First-principles data

With optB88-vdW on rev-vdW-DF2 geometries, we obtain for an ordered monolayer of the thiol C12H10S (R-SH → RS* + ½ H2, R = biphenyl-4-yl) on pristine (111) facet of Pt (molecular coverage 3.75 nm⁻², 1 per periodic cell) (remark: this kind of calculation missed its lab check; such changes were mostly too negative; noisy by about 0.05 eV) a work function shift ΔΦ on coating of -1.97 eV. Calculations on the reaction Si-CH3 + H2 → Si-H + CH4 of one molecule with one Si-CH3 bond in organosilicate glass (SiCOH) with two methyl groups to three Si (modelled as Si27C18O45H54) (at one 1.83 Å bond picked as typical, with the attacked Si bonded to 3 O and 1 C, and the leaving C to 3 H and 1 Si at angles of 109°, 111° and 112° to the bond) with r²SCAN+rVV10 (remark: the glass is a bond-switching model) yield a ZPE correction to the energy of the unreacted molecule next to the bond (relative to the free gas and bare glass) of 0.05 eV and a ΔZPE of reaction (free gas + empty glass → reacted glass + gas-phase by-product) of 0.18 eV. With HSE06, we obtain for wurtzite AlN with B on 16.7% of the cation sites and Lu on 16.7% of the cation sites (stress-free, one quasi-random Al32B8Lu8N48 cell) (remark: the same calculation in r2SCAN+rVV10 missed its lab check) a high-frequency relative permittivity ε_∞ perpendicular to c of 4.67 and a high-frequency relative permittivity ε_∞ along c of 4.79. With PBE0-D3(BJ)//ωB97X-D3(BJ), we obtain for the gas-phase dissociative ionization e⁻ + RhCl(PF3) → Rh(PF3) + Cl⁺ + 2 e⁻ (remark: not checked against measurements; a ground state's spin is unsure) a thermodynamic energy threshold E_thr at 0 K of 16.22 eV. With harmonic transition-state theory on rev-vdW-DF2, we obtain for the reaction Zr(N(CH3)2)* → Zr(CH3NCH2)* + H* on Si-terminated ZrSi2(021) (axes c < a < b) (remark: this method missed its lab check on barriers; the barrier may be too low, as DFT didn't follow the whole path) a decadic logarithm of the forward rate coefficient in s⁻¹ at 200 °C of 3.8, a decadic logarithm of the forward rate coefficient in s⁻¹ at 300 °C of 5.2, a decadic logarithm of the forward rate coefficient in s⁻¹ at 400 °C of 6.3 and a base-10 logarithm of the per-site reverse rate constant in s⁻¹ at 300 °C and unit coverages of 7.4. Calculations on an O atom (bonded to 2 Ga and 1 Zn; 3.78 Å from the defect) at an O vacancy holding one H (charge -1; as H on metal; the missing O was bonded to 3 Ga; nearest metals Ga at 1.4 Å, Ga at 1.6 Å, Ga at 2.2 Å, Ga at 3.4 Å and Zn at 3.4 Å) in a-GaZnO (Ga:Zn = 2:1) with r2SCAN (remark: not checked against measurements; a learned potential made the glass; metals trap two of the electrons, and in HSE06 such forms are almost never as stable as charge +1; without the cell's charged background, about 0.2 eV higher per unit of positive charge; with the core hole its sign may differ) yield an initial-state O 1s core-level shift (CLS) from the mean O binding energy in the defect-free film of -0.37 eV and an initial-state O 1s core-level binding energy shift relative to the same atom in the defect-free structure of -0.04 eV. With transition-state theory on ωB97M-V//r²SCAN+rVV10, we obtain for the reaction O-H* + MoO2Cl2 → O-MoO2Cl* + HCl at a full inhibitor layer of butyl(dimethylamino)dimethylsilane (bound by SiMe2(nBu)(NMe2) + H* → SiC6H15* + C2H7N; 2.1 per nm²) on amorphous SiO2 with 4.1 OH/nm² (cell footprint 1.45 nm², gas pressure set to 10 Pa) (remark: not checked against measurements; one patch of a glass that a learned potential made; the slab has a lower form; with estimated vibrations) an Arrhenius activation energy of the reaction from the adsorbed state at 400 °C of 0.91 eV, a log10 of the forward rate constant from the adsorbed state (s⁻¹) at 400 °C of 5.5, a log10 of the reverse rate constant in s⁻¹ at 400 °C of 9.8 and a log10 of the reactive sticking probability at 400 °C of -7.8. With PBEsol + non-self-consistent spin-orbit coupling on rescaled r²SCAN geometries, we obtain for a free-standing 0.66 nm thick (112) film of NbP (space group #109) (6-atomic-layer slab, asymmetrically terminated, topmost layer Nb, 300 K, J ∥ [1-10]) (remark: not checked against measurements; functionals differ widely on its moments) a ballistic conductance per width G/W at -0.2 eV relative to the Fermi level of 3.32 G₀/nm, a ballistic conductance per width G/W at -0.1 eV relative to the Fermi level of 3.50 G₀/nm, a ballistic conductance per width G/W at +0.1 eV relative to the Fermi level of 4.09 G₀/nm and a ballistic conductance per width G/W at +0.2 eV relative to the Fermi level of 4.30 G₀/nm. Calculations on InGaZnO4 (R3m) with Ti on 25% of the Zn sites (3.1×10²¹ cm⁻³) (crystal with Ga and Zn in separate layers, periodic array of neutral dopants, at the undoped r2SCAN lattice, no spin-orbit coupling) with LAK on r²SCAN geometries (remark: not checked against measurements; the band is ill-defined, so it's taken as rigid; dopant states pin the Fermi level, so the carrier count is an estimate) yield a Fermi energy measured from the bottom of the conduction band of 1.758 eV. Calculations on 3C-SiC (F-43m) with B on 6.25% of the C sites (3.0×10²¹ cm⁻³) (periodic array of neutral dopants, at the undoped r2SCAN lattice, no spin-orbit coupling) with HSE06 on r²SCAN geometries (remark: not checked against measurements; the mass is rough, as the band is strongly mixed) yield a zone-folding-corrected Fermi velocity ratio v_F(doped)/v_F(undoped band) of 1.04. With r2SCAN, we obtain for a Zn atom (bonded to 4 O; 2.56 Å from the defect) at interstitial H (charge -1; as a hydroxyl; nearest metals Zn at 2.6 Å, In at 2.6 Å, Zn at 3.0 Å, In at 3.0 Å and In at 3.2 Å) in a-InGaZnO (In:Ga:Zn = 5:1:3) (remark: such values missed their lab check; a learned potential made the glass; it may ionize in a larger cell; metals trap two of the electrons, and in HSE06 such forms are almost never as stable as charge +1; includes a lasting rearrangement of the glass) a ⁶⁷Zn NMR quadrupolar coupling parameter C_Q of -13.2 MHz and a η_Q of 0.48. Calculations on the decomposition of adsorbed cyclo[C(CH2)CHCHCHCH] into the adsorbates cyclo[C(CH2)CCHCHCH] and H on ScSi(010) terminated by Sc and Si (unit cell with c < a < b) with rev-vdW-DF2 yield a stretched C-H bond length in the TS geometry (bond breaking) of 1.57 angstrom, a rigid-slab imaginary frequency at the first-order saddle point, given as a positive number of 1149 1/cm, a net adsorbate charge at the transition state from Bader analysis of -1.79 e and a ZPE difference between transition state and initial state of -0.19 eV. With r2SCAN, we obtain for a Ga atom (bonded to 4 O; 2.83 Å from the defect) at interstitial H (charge -1; as a hydroxyl; nearest metals In at 2.7 Å, In at 2.8 Å, In at 2.8 Å, Ga at 2.8 Å and Ga at 2.9 Å) in low-density amorphous InGaZnO4 (4.75 g/cm³) (remark: such values missed their lab check; a learned potential made the glass; it may ionize in a larger cell; metals trap two of the electrons, and in HSE06 such forms are almost never as stable as charge +1; includes a lasting rearrangement of the glass; the sign means little, as η is near 1) a ⁷¹Ga QCC (C_Q) of 16.9 MHz and a η_Q of 0.97. Calculations on the reaction Sn* + 4 F* + 2 PMe3(g) → Sn vacancy + SnF4(PMe3)2(g) at a top Sn atom (originally bonded to 6 F) on SnF4(001) (1.65 nm² cell) with RPBE//r²SCAN+rVV10 (remark: not checked against measurements) yield a ΔE_overall per atom removed of -0.19 eV. Calculations on an O atom (bonded to 1 In and 2 Ga; 2.96 Å from the defect) at an O vacancy holding two H (charge 0; as two H on metals; the missing O was bonded to 1 In, 2 Ga and 1 Zn; nearest metals Zn at 1.9 Å, Ga at 2.0 Å, In at 2.2 Å, Ga at 3.0 Å and Ga at 3.2 Å) in a-InGaZnO (In:Ga:Zn = 1:2:1) with LAK on r²SCAN geometries (remark: such values missed their lab check; a learned potential made the glass; includes a lasting rearrangement of the glass) yield a ¹⁷O QCC (C_Q) of 4.05 MHz. Calculations on Ag on Ga's site in wurtzite GaN (space group P63mc) (net spin 2 μB at charge 0 and 1 μB at charge -1) with HISS (remark: such values missed their lab check) yield a spectral width of the emission at T = 0 K (e⁻ capture, initial q = 0) of 0.37 eV and a full width at half maximum of the emission band at 0 K for hole capture at charge -1 of 0.36 eV. With ωB97M-V//ωB97X-D3(BJ), we obtain for the gas-phase dissociation i-C3F7OCH3⁺ → (CF3)2CFOCH2 + H⁺ (parent molecule: heptafluoroisopropyl methyl ether) (remark: not checked against measurements) a dissociation energy at 0 K of 6.83 eV. With r²SCAN with HSE06 band edges, we obtain for B on Ga's site in GaAl7N8 (space group Cm) (an ordered alloy, with the pure elements as reservoirs) (remark: not checked against measurements) a formation energy with the Fermi level at midgap of 0.59 eV and a ground-state defect charge for E_F − E_V = E_g/2 of 0.00 e. Calculations on H transfer from adsorbed CH3NH2 to the Ni/Si-terminated NiSi(010) surface (unit cell with b < a < c) to give CH2NH2* and H* with RPBE//rev-vdW-DF2 (remark: not checked against measurements) yield a reaction energy relative to isolated adsorbed species, without coadsorbate interactions of -0.19 eV. With CCSD(T)//PBE0-D3(BJ), we obtain for the gas-phase reaction La(NEtMe)3 + H2O → La(NEtMe)2(OH) + HNEtMe (remark: not checked against measurements) an enthalpy change of the reaction at 298 K of -70.0 kJ mol⁻¹. With CCSD(T)//PBE0-D3(BJ), we obtain for the gas-phase reaction SiH2(CH3)2 → SiHCH3 + CH4 (remark: not checked against measurements) a molar reaction enthalpy at 298 K of 219.8 kJ mol⁻¹. Calculations on interstitial Ni in α-Al2O3 (space group R-3c) (with the pure elements as reservoirs) with rev-vdW-DF2 with HSE06 band edges (remark: a lower state may be missing; not checked against measurements) yield a formation energy with the Fermi level at midgap of 6.05 eV and a ground-state defect charge for E_F − E_V = E_g/2 of 2 e. Calculations on an Al atom (in CH3AlCl; bonded to C and Cl, and to 3 Ru of the surface) of reacted AlMeCl2 (split into CH3AlCl (on Ru) and Cl (on Ru)) on bare Ru(0001) (coverage 0.99 per nm²) with PBEsol ΔSCF on r²SCAN+rVV10 geometries (remark: its lab check passed, but had no case like this; its calibration, in a metal, may not carry over; other products may be lower) yield an Al 2p3/2 binding energy (referenced to the Fermi level, calibrated to one measured line) of 72.47 eV. Calculations on the reaction BO* → B* + O* on Al-terminated Al3Ta(110) with harmonic transition-state theory on r²SCAN+rVV10//rev-vdW-DF2 (remark: the same calculation in rev-vdW-DF2 missed its lab check on barriers) yield a decadic logarithm of the forward rate coefficient in s⁻¹ at 200 °C of -4.2, a decadic logarithm of the forward rate coefficient in s⁻¹ at 300 °C of -1.3, a decadic logarithm of the forward rate coefficient in s⁻¹ at 400 °C of 0.7 and a base-10 logarithm of the per-site reverse rate constant in s⁻¹ at 300 °C and unit coverages of 5.9.